| Compound | Symmetry | Case | Theory | Remark | Result |
|---|---|---|---|---|---|
| PdSe2Br6 | P-1 | - | SevenNet-0+D3(BJ) (machine-learned potential) | doubtful: it relaxed to a cell whose proportions differ from the given one's by over 8% | bulk modulus B 8 GPa |
| Pt2NiIrAl6 | P3m1 | - | PBEsol | - | V/N 15.3 Å^3/atom |
| Ni2RhMo | P4/mmm | - | r²SCAN | - | magnetic moment 0.26 Bohr magnetons per atom |
| MnCuPO5 | P-1 | - | MACE-MPA-0 (machine-learned potential) | - | frequency of the lowest Γ-point optical mode (negative values denote imaginary frequencies) 79.84 1/cm |
| MoV4Ti | F-43m | - | HSE06 | - | N(E) within ~0.2 eV of E_F 1.365 states/eV per atom; C11 -53.85 GPa; C12 338.3 GPa; C44 10.92 GPa |
| Mg2Pb5S5Se2 | Cm | - | GW (G0W0 from PBEsol) | - | calculated minimum direct energy gap 1.109 eV |
| Mo3TaSe8 | P-6m2 | +1.6% biaxial strain in the (0001) plane, other dimensions held | r²SCAN+D3(BJ) | - | N(E) within ~0.4 eV of E_F 0.193 states/eV per atom; strain energy 7.152 meV/atom; avg. in-plane stress (+ = tension) 3.478 GPa |
| Pb3Zn3S2Se4 | P-3m1 | - | r²SCAN | - | formation energy per atom -0.56 eV atom⁻¹ |
| PtMnS2 | R-3m | - | WC | - | magnetic moment 0.47 Bohr magnetons per atom |
| CsMgBiBr6 | P-31c | - | r²SCAN | - | orientationally averaged effective hole mass (harmonic average) 5.902 m₀ |
| MnCs2F4 | I4/mmm | - | SevenNet-0 (machine-learned potential) | - | C44 12.14 GPa; isotropic Poisson ratio (VRH) 0.284; polycrystalline longitudinal sound velocity 3.311 km s⁻¹; polycrystalline transverse sound velocity 1.817 km s⁻¹; θ_D from elastic constants 218.9 K |
| C10H8N6 | P2_1 | at 1.5 GPa | r²SCAN+D3(BJ) | - | calculated minimum direct energy gap 3.985 eV |
| rutile VO2 | P4_2/mnm | +2.25% shear strain between [110] and [001] | r²SCAN | - | N(E) within ~0.2 eV of E_F 0.460 states/eV per atom; spin polarization near E_F 100 %; largest local magnetic moment (spin contribution) 1.120 μB; strain energy 2.016 meV/atom; shear stress component 2.921 GPa |
| AlInBaO4 | I4mm | - | PBEsol | - | formation energy per atom -2.34 eV atom⁻¹ |
| GaAlS2Se | Cmc2_1 | +1.6% biaxial strain in the (010) plane, other dimensions held | PBEsol+D3(BJ) | - | calculated E_g 2.17 eV |
| Bi2S2Se | Immm | - | revTPSS | doubtful: it includes the strain energy of another functional's geometry | formation energy per atom -0.34 eV atom⁻¹ |